Simulation summary

According to MACE-MPA-0 (machine-learned potential), trigonal TiSiC2 (P3m1) (P3m1 order with 38% unlike pairs) has a bulk modulus of 158 GPa. At the DFT (PBE) level, orthorhombic Al3P2Sb (Imm2) shows a bulk modulus of 69 GPa. At the MACE-MPA-0 (machine-learned potential) level, PtNi3In4 (R3) shows a bulk modulus of 105 GPa. At the EAM (force field) level, rhombohedral PtCo5Al2 (R-3m) shows a bulk modulus of 186 GPa.